Simulation summary

Nb1 Ta1 W3 [I4mm]
functional: SevenNet-l3i5 (machine-learned potential)
volume: 17 Å³/atom

In2B3P4As [R3m]
functional: r2SCAN meta-GGA
density: 4.611 g/cm³
mean distance to the nearest neighbour: 2.189 Å
lattice constant a: 3.262 Å
lattice constant c: 54.05 Å
mean distance from the B site to its 4 nearest neighbours: 1.993 Å

ordered Cs0.25Rb0.75O [C2]
functional: DFT (PBEsol)
mean electron effective mass: 1.03 m_e

CuInBi [P63mc]
functional: PET-OMat-S (machine-learned potential)
volume: 25 Å³/atom